Crystal & Space group & Theory & Remark & ΔE$_{mix}$ vs. P42/mnm Li$_2$O and P42/mnm Ag$_2$O [meV atom⁻¹] \\
\hline
orthorhombic LiAg$_3$O$_2$ & Amm2 & RPA@r²SCAN & doubtful: the cell and its end members may not have kept one structure & -23.70 \\